First-principles data

BaYCo₄P₄ (101) [P4/mmm, tetragonal], film 14.1 angstroms in thickness by DFT (PBEsol) → density of states within about 0.2 eV of the Fermi level 0.623 states/eV per atom
Sc₆Sb₃AsSe₂ (010) [C2/m, monoclinic], film 5.9 angstroms in thickness by HSE06 hybrid DFT → density of states within about 0.2 eV of the Fermi level 0.414 states/eV per atom
Hf₃Ti₂In₃ (11-20) [P6₃/mcm, hexagonal], film 8.2 angstroms in thickness by DFT (PBEsol) → density of states within about 0.2 eV of the Fermi level 1.467 states/eV per atom
BaAu₂SnSb (100) [I-4m2, tetragonal], film 7.1 angstroms in thickness by MGGAC → density of states within about 0.2 eV of the Fermi level 0.478 states/eV per atom
Ta₄Mo, (001)-oriented slab, ~8 Å thick ({100} of the parent cubic lattice), outermost Ta replaced by V by DFT-LDA → density of states within about 0.2 eV of the Fermi level 1.031 states/eV per atom
Zr₂PdH₂, (100)-oriented slab, ca. 8 Å thick by r2SCAN meta-GGA → density of states within about 0.2 eV of the Fermi level 0.813 states/eV per atom
VPd2Au [R3m], (11-20) surface, 8.3 Å film by r2SCAN meta-GGA → density of states within about 0.2 eV of the Fermi level 0.830 states/eV per atom
Ba₃LaO₄ (100) [I4/mmm, tetragonal], film 8.0 angstroms in thickness by HSE06 hybrid DFT → density of states within about 0.2 eV of the Fermi level 0.355 states/eV per atom
SrMgPd, (100) film, about 8 Å thick, with Ni for the outermost Pd by HISS → density of states within about 0.2 eV of the Fermi level 0.361 states/eV per atom
TaNb₂Al (110) [P4/mmm, tetragonal], film 11.9 angstroms in thickness by DFT (PBEsol) → density of states within about 0.2 eV of the Fermi level 0.940 states/eV per atom
FePtPdNi (11-20) [R3m, rhombohedral], film 8.0 angstroms in thickness by r2SCAN meta-GGA → density of states within about 0.2 eV of the Fermi level 0.771 states/eV per atom, spin polarisation near the Fermi level -65.12 %, largest spin moment on one atom 3.348 μB
Pt7Ag6 [R-3m], (10-11) surface, 13.5 Å film by DFT-LDA → density of states within about 0.2 eV of the Fermi level 0.599 states/eV per atom
Hf₂ZrN [Cmmm, orthorhombic] by N12 → density of states within about 0.2 eV of the Fermi level 0.463 states/eV per atom, mean Fermi velocity 3.830 10⁵ m/s
V₃PtN (100) [C2/m, monoclinic], film 4.4 angstroms in thickness by r2SCAN+SOC → density of states within about 0.2 eV of the Fermi level 0.872 states/eV per atom
Hf2Zr2CN [Cmmm] by r2SCAN+SOC → density of states within about 0.2 eV of the Fermi level 0.480 states/eV per atom
NiTi [P21/m] by HSE12s → density of states within about 0.2 eV of the Fermi level 0.349 states/eV per atom, mean Fermi velocity 3.719 10⁵ m/s
Rh8Sn [I4/mmm], (110) surface, 11.5 Å film by r2SCAN meta-GGA → density of states within about 0.2 eV of the Fermi level 1.463 states/eV per atom
Ag₆Cu [R-3m, rhombohedral] by HSE06 hybrid DFT → density of states within about 0.2 eV of the Fermi level 0.235 states/eV per atom
Sc₃Pt₂Al [Immm, orthorhombic] by r2SCAN+SOC → density of states within about 0.2 eV of the Fermi level 0.561 states/eV per atom
MgScPt [Pnma], (001) surface, 4.1 Å film by HISS (remark: doubtful) → density of states within about 0.2 eV of the Fermi level 0.464 states/eV per atom
Ti2PdCu2 [P4/nmm], (110) surface, 4.5 Å film by DFT (PBEsol) → density of states within about 0.2 eV of the Fermi level 0.828 states/eV per atom
Ca₂Sn₂AsP (110) [P4mm, tetragonal], film 11.8 angstroms in thickness by DFT (PBEsol) → density of states within about 0.2 eV of the Fermi level 0.285 states/eV per atom
CoGaGe [F-43m, cubic] by DFT-LDA → density of states within about 0.2 eV of the Fermi level 0.670 states/eV per atom, mean Fermi velocity 5.745 10⁵ m/s
CoPt₂Cu, (110)-oriented slab, thickness ≈ 8 Å, Ir substituted for the outermost Co by DFT (PBEsol) → density of states within about 0.2 eV of the Fermi level 1.103 states/eV per atom, spin polarisation near the Fermi level -29.97 %, largest spin moment on one atom 2.038 μB